Simulation summary

a •N≡Ga2Al dangling bond with an added F, near the interface of Si3N4 on polar-face Al0.25Ga0.75N (1.1 Å inside Al0.25Ga0.75N from interface 2, Si3N4/Al0.25Ga0.75N on the (000-1) N face) was studied in DFT (r2SCAN) (remark: one site in one model; the site was built around H, so may be tight; a lower structure may be missing; the passivant doesn't stay bonded at the defect; the defect moves or rebonds away from this site; not checked against measurements), where its E_pass (vs. F2 molecules, E_F at Al0.25Ga0.75N midgap, exothermic if negative) equals -1.52 eV and its reaction energy of passivation by HF with 1/2 H2 released (negative if exothermic), E_F at mid-gap of Al0.25Ga0.75N equals 1.30 eV.
an N vacancy with added F near the interface of SiO2 on the polar faces of GaN (3.9 Å inside GaN from interface 1, SiO2/GaN on the (0001) Ga face) was studied in HISS (remark: one site in one model; not checked against measurements), where its E_pass (vs. F2 molecules, E_F at GaN midgap, exothermic if negative) equals -4.67 eV and its reaction energy of passivation by HF with 1/2 H2 released (negative if exothermic), E_F at mid-gap of GaN equals -1.63 eV.
Within HISS, a near-interface V_N–F defect in the HfO2/GaN(0001) stack (1.5 Å inside GaN from interface 1, HfO2/GaN on the (0001) Ga face) (remark: one site in one model; the defect moves or rebonds away from this site; includes a wider rearrangement of the stack; not checked against measurements) is found to have an E_pass (vs. F2 molecules, E_F at GaN midgap, exothermic if negative) of -3.54 eV and a reaction energy of passivation by HF with 1/2 H2 released (negative if exothermic), E_F at mid-gap of GaN of -0.50 eV.
Within DFT (r2SCAN), an O vacancy with added F near the interface of amorphous Al2O3 on amorphous SiO2 (0.5 Å into the amorphous SiO2 from interface 1) (remark: one site in one model; includes a wider rearrangement of the stack; not checked against measurements) is found to have a passivation energy with respect to molecular F2 for E_F at midgap of amorphous Al2O3 (exothermic < 0) of -5.00 eV and a DFT reaction energy of HF passivation with 1/2 H2 by-product, E_F at mid-gap in amorphous Al2O3 (negative values exothermic) of -2.18 eV.
a Si dangling bond (backed by three O) with added F near the interface of SiO2 on Si0.75Ge0.25(001) strained to Si (distance from interface 2 into the amorphous SiO2: 3.6 Å) was studied in hybrid DFT (HSE06) (remark: one site in one model; the site was built around H, so may be tight; a lower structure may be missing; not checked against measurements), where its E_pass (vs. F2 molecules, E_F at Si0.75Ge0.25 midgap, exothermic if negative) equals -6.17 eV and its reaction energy of passivation by HF with 1/2 H2 released (negative if exothermic), E_F at mid-gap of Si0.75Ge0.25 equals -3.26 eV.
N on O's site with added F near the interface of amorphous HfO2 on amorphous In2O3 (2.3 Å into the amorphous In2O3 from interface 1) was studied in DFT (r2SCAN) (remark: one site in one model; includes a wider rearrangement of the stack; not checked against measurements), where its passivation energy with respect to molecular F2 for E_F at midgap of amorphous In2O3 (exothermic < 0) equals -3.80 eV and its DFT reaction energy of HF passivation with 1/2 H2 by-product, E_F at mid-gap in amorphous In2O3 (negative values exothermic) equals -0.98 eV.
Within hybrid DFT (HSE06), complex of one oxygen vacancy and 2 fluorine atoms near the a-La2O3/a-SiO2 interface (distance from interface 1 into the amorphous La2O3: 1.8 Å) (remark: one site in one model; the defect moves or rebonds away from this site; a lower structure may be missing; includes a wider rearrangement of the stack; not checked against measurements) is found to have a passivation energy with respect to molecular F2 for E_F at midgap of amorphous La2O3 (exothermic < 0) of -8.49 eV and a passivation energy from 2 HF with H2 as by-product, negative when exothermic, Fermi level mid-gap in amorphous La2O3 of -2.68 eV.
Within hybrid DFT (HSE06), the fluorine–oxygen-vacancy complex in the vicinity of the Ge(001)–GeO2 interface (distance from interface 1 into the amorphous GeO2: 0.4 Å) (remark: one site in one model; not checked against measurements) is found to have a passivation reaction energy ΔE_r (products minus reactants, F2 molecules as the atom reservoir, E_F at mid-gap of Ge) of -3.47 eV and an energy of the passivation reaction consuming HF and liberating 1/2 H2, for a Fermi level in the middle of the Ge gap (negative values exothermic) of -0.56 eV.